Calculated properties

Q: What does DFT (r2SCAN) give for an O atom (bonded to 1 In and 2 Zn; to 1 In and 3 Zn without the defect; 2.67 Å from the defect) at an O vacancy holding one H (charge +1; as H on metal; the missing O was bonded to 1 In and 3 Zn; nearest metals Zn at 1.8 Å, Zn at 1.8 Å, Zn at 2.0 Å, In at 2.4 Å and Ga at 3.6 Å) in amorphous In-Ga-Zn-O (In:Ga:Zn = 1:1:4) (remark: such values missed their lab check; a learned potential made the glass)?
A: The oxygen-17 quadrupolar coupling C_Q is -5.15 MHz and the EFG asymmetry parameter η is 0.67.

Task: estimate the RPBE on rescaled r2SCAN geometries result for F bound to the Zr vacancy in zirconium disilicide (ZrSi2) (Cmcm) (F next to 1 Si, host Si displaced off the lattice sites, including the vacancy's formation, F taken from HF with release of H2, removed Zr referred to the pure element) (remark: not checked against measurements).
Answer: solution energy without ZPE correction 4.41 eV and impurity solution energy after r2SCAN zero-point correction 4.36 eV

Task: estimate the HISS result for a N_O center in monoclinic zirconium oxide (on the O site with 3 Zr neighbours at a mean 2.09 Å, net spin 1 μB at charge +4 and 0 μB at charge +3, in a metastable form at charge +4) (remark: it has rearranged away from the named sites; one charge is never the lowest (negative U); the spin is unsure; such values missed their lab check).
Answer: energy released on relaxing charge state +4 from the equilibrium geometry of charge state +3 to its own 1.46 eV, Huang–Rhys factor S for relaxation in charge state +4 from the geometry of charge state +3 29, effective vibrational energy ħΩ of the charge +4 state along the +4/+3 configuration coordinate 46 meV, energy released on relaxing charge state +3 from the equilibrium geometry of charge state +4 to its own 1.43 eV, Huang–Rhys factor S for relaxation in charge state +3 from the geometry of charge state +4 29 and effective vibrational energy ħΩ of the charge +3 state along the +4/+3 configuration coordinate 44 meV

Task: estimate the LAK on r2SCAN geometries result for MgZnO2 (Pmc21) with Nb on 6.25% of the Mg sites (1.3×10²¹ cm⁻³) (ordered alloy, periodic array of neutral dopants, at the undoped r2SCAN lattice, no spin-orbit coupling) (remark: not checked against measurements).
Answer: band-center energy of the second-lowest Nb d level in the majority-spin conduction band, referenced to the VBM 5.33 eV, lower edge of the second-lowest majority-spin Nb d resonance in the conduction band relative to the valence band maximum 5.11 eV, top of the second-lowest spin-majority Nb d sub-band lying in the conduction band relative to the valence band maximum 6.05 eV, filling of the second-lowest majority-spin Nb d level in the conduction band 0.0 % and localisation on Nb of the next-to-lowest majority-spin Nb d level in the conduction band 60 %

Q: What does r2SCAN+rVV10//rev-vdW-DF2 give for CCCHCC adsorbed on the Al/Ru-terminated RuAl(110) surface (remark: the same calculation in rev-vdW-DF2 missed its lab check; the slab's lower magnetic state isn't used)?
A: The E_f (vs. CH4(g), H2(g)) is 7.26 eV.

Task: estimate the RPBE on r2SCAN geometries result for the recoil ejection of HfBr from the surface of a-HfO2, initially bare, with O swapped for 2 Br at 0.8 nm⁻² (kick along the outward normal to the group HfBr as a whole with ligands that it shared with its neighbours, which has 5 Hf-O and 1 Br-Hf bonds to the surface and whose Hf lies 1.65 Å below the highest atom, 1.19 nm² cell at 0 K) (remark: not checked against measurements; a learned potential made the glass).
Answer: unrelaxed binding energy of HfBr (cost of removal as a neutral unit, all atoms fixed) 18.13 eV

Task: estimate the LAK on r2SCAN geometries result for an O atom (bonded to 2 In and 1 Zn; 3.20 Å from the defect) at two interstitial H from a split H2 (charge 0; as one H on metal and a hydroxyl; the metals nearest to either H are Zn at 1.7 Å, In at 2.1 Å, In at 2.6 Å, In at 2.8 Å and In at 2.9 Å) in amorphous In-Zn oxide (In:Zn = 2:1) (remark: such values missed their lab check; a learned potential made the glass).
Answer: oxygen-17 quadrupolar coupling C_Q 5.00 MHz

Q: What does r2SCAN+rVV10 give for one N2 molecule on free-standing monolayer 1H-MoS2 with a hole of one ring (three Mo and three S columns) (chemisorbed) (remark: one such state, which may not be the lowest)?
A: The theoretical band gap at Γ for a periodic sheet of 72 atoms is 0.40 eV.

Task: estimate the HSE06 on r2SCAN+rVV10 geometries result for wurtzite Al0.67Sc0.33N with Y on 16.7% of the cation sites ((0001) film at +2% biaxial strain, one quasi-random Al24Sc16Y8N48 cell, uniform polarization reversal through the layered hexagonal structure).
Answer: theoretical bandgap (at the transition state) 2.1 eV

Q: What does DFT (r2SCAN) give for interstitial H (charge +1) in amorphous In-Ga-Zn oxide (In:Ga:Zn = 4:2:3) (remark: not checked against measurements; a learned potential made the glass; with the core hole its sign may differ; some sites aren't minima in HSE06; some sites include a lasting rearrangement of the glass)?
A: The 1σ scatter of initial-state O 1s core-level binding-energy shifts over 24 sites, each averaged over the O (excluding hydroxyl O) within 4 Å of the defect, with respect to the same atoms in the defect-free structure is 0.08 eV.

Task: estimate the LAK on r2SCAN geometries result for a Zn atom (bonded to 4 O; 3.43 Å from the defect) at interstitial H (charge -1; as H on metal; nearest metals Zn at 1.8 Å, In at 2.0 Å, Zn at 2.6 Å, Ga at 2.8 Å and Ga at 2.9 Å) in amorphous In-Ga-Zn-O (In:Ga:Zn = 1:3:2) (remark: such values missed their lab check; a learned potential made the glass; usually not the lowest form at this charge).
Answer: ⁶⁷Zn NQCC (C_Q) 17.0 MHz

Task: estimate the DFT (r2SCAN) result for the Σ11 (113)[1-10] symmetric tilt grain boundary in fluorite NiSi2 (pulled along its normal at 0 K with the lateral lattice held, 42-site bicrystal 3.8 Å across at its narrowest with boundaries 12 Å apart) (remark: not checked against measurements).
Answer: relative change in ideal tensile strength versus bulk loaded along the same direction in the primitive cell -23.2 %

Task: estimate the ωB97X-D3(BJ) result for the transition state of the gas-phase ligand exchange Ta((CH3)3CN)(N(CH3)2)3 + SiH2I2 → Ta((CH3)3CN)(N(CH3)2)2I + SiH2IN(CH3)2 (singlet path, step 2 of 2).
Answer: distance between the Si and N atoms that become bonded in the reaction 1.87 Å and Mayer bond order of the Si–N bond formed in the reaction 0.78

Task: estimate the DFT-PBEsol result for the band of the Si-O stretch of OH bonded to Si (mixed with the bend of OH bonded to Si; motion of the slab's own bonds; the lower in wavenumber of 2 such; 2 modes per cell) at the reacting site before the step O-SiMe3* + SiH(NMe2)3 → O-SiH(NMe2)2* + SiMe3(NMe2) (earlier: SiMe3(NMe2) binds at O-H and loses NMe2 as HNMe2) on OH-terminated α-cristobalite SiO2(101) with 4.9 single Si-OH groups per nm² (1.6 nm² cell) (remark: not checked against measurements).
Answer: IR band intensity per simulation cell (electric field along the surface normal) 160 km/mol

Q: What does LAK + Landauer transport give for Ta substituting for Cu at the (112)[1-10] symmetric tilt grain boundary in θ-CuAl2 (1.21 solute atoms per nm²) (remark: the same calculation in r2SCAN missed its lab check on pure metals' clean boundaries; may include another fault beside the boundary; a lower structure may exist; may not be converged)?
A: The solute-induced increase in specific grain boundary resistance is 0.287 fΩ m², the specific resistance (resistance × area) is 0.900 fΩ m², the mean probability of electron backscattering at the interface is 46.7 % and the area-normalised Landauer conductance, G/A is 0.5192 ×10¹⁵ S/m².

Task: estimate the optB88-vdW//rev-vdW-DF2 result for the reaction Co(Me-amd)2* → Co(CH3NC(CH2)NCH3)(Me-amd)* + H* on Si-terminated CoSi2(111) precovered with 16.1 Si per nm² (1.49 nm² cell, Me-amd: N,N'-dimethylacetamidinate) (remark: the same calculation in rev-vdW-DF2 missed its lab check on clean surfaces' barriers; the clean surface was searched harder than the layer).
Answer: ΔETS relative to the clean surface (gas-phase reference for both) 0.74 eV

Task: estimate the ωB97M-V//ωB97X-D3(BJ) result for the gas-phase dissociation CoH(iPr-amd) → CoH + iPr-amd (iPr-amd: N,N'-diisopropylacetamidinato) (remark: not checked against measurements; the double hybrid and the other functionals disagree).
Answer: bond dissociation energy D_0 3.53 eV

Q: What does DFT (r2SCAN) give for a V_Si center in zirconium(IV) silicate (ZrSiO4) (I41/amd) (net spin 0 μB at charge -2 and 1 μB at charge -3, in a metastable form at charge -3) (remark: one charge is never the lowest (negative U))?
A: The mass-weighted displacement ΔQ between charge states -2 and -3 is 2.31 amu^½ Å and the largest atom displacement on changing charge state, -2/-3 is 0.15 Å.

Task: estimate the r2SCAN-D4/SMD//B3LYP-D4 result for neutral aqueous hydrolysis of ZrF3–OZr(OH)3 (a cluster mimicking ZrO2) at the Zr–O bond (3 further explicit waters, in pure water, hydrolysis) (remark: this method missed its lab check; the change with temperature is unreliable; the metal has fewer neighbors than in many solids, so may react far more easily than its film; the metal may hold too few waters; ωB97M-V's barriers on metals are below measured ones; forms with a further bridge, which can be much lower, were left out).
Answer: base-10 logarithm of the per-bond Eyring rate (s⁻¹) in neat water at 80 °C 6.0 and base-10 logarithm of the per-bond Eyring rate (s⁻¹) in neat water at 160 °C 7.4

Task: estimate the hybrid DFT (HSE06) result for an ordinary Si-Si bond with 2 additional hydrogen atoms close to the interface between SiO2 and Si0.75Ge0.25(001) coherently strained to Si (1.6 Å into the Si0.75Ge0.25 from interface 1) (remark: one site in one model; its depth differs with its charge).
Answer: net spin polarization N↑ − N↓ in charge state 0 0.00 μ_B

Task: estimate the r2SCAN ΔSCF on r2SCAN+rVV10 geometries result for a surface Cu atom (bonded to 9 Cu, and to Cl of the adsorbate; level with the adsorbate-free surface's top heavy atom; one of 2 alike) beside intact adsorbed SiCl3 on bare Cu(111) slab (coverage 1.14 per nm²) (remark: its lab check passed, but had no case like this).
Answer: Cu 2p3/2 binding energy (referenced to the Fermi level, calibrated to one measured line) 932.61 eV, binding energy offset of the copper 2p3/2 photoemission peak from the substrate's own peak -0.19 eV, Cu 2p3/2 CLS in the initial-state approximation, relative to the substrate peak -0.32 eV and Cu 2p3/2 final-state shift vs. the substrate line 0.13 eV

Q: What does DFT (LDA) give for o-ZrO2 (Pca2₁, polar) with 1.56% of O sites vacant and uncompensated ((111) film at -2% biaxial strain, Zr32O63 cell, uniform polarization reversal with oxygen crossing the cation planes, through Pbcm) (remark: the same calculation in r2SCAN+rVV10 missed its lab check; real films switch at far lower fields)?
A: The ideal coercive field from the steepest point of the switching energy profile, forward is 13.0 MV/cm and the intrinsic Ec from the steepest slope of the path (backward) is 13.9 MV/cm.

Q: What does HSE06 on r2SCAN+rVV10 geometries give for Zn/Sn co-doped zinc-blende GaN (12.5% Zn and 12.5% Sn, as fractions of cation sites) (stress-free, one quasi-random Ga36Zn6Sn6N48 cell) (remark: this method missed its lab check)?
A: The theoretical bandgap (counting any defect levels) is 1.9 eV.

Task: estimate the r2SCAN+rVV10 result for an anatase cell of 16 TiO2 units with 1 Ga and 1 Sb occupying Ti positions (lowest arrangement found, stress-free, space group Pm) (remark: not checked against measurements).
Answer: mean titanium–ligand distance 1.946 Å, shortest Ti bond length 1.858 Å, effective co-ordination number of titanium 5.9, maximum Ti displacement from the ideal position 0.10 Å, mean antimony–ligand distance 1.966 Å and shortest Sb bond length 1.947 Å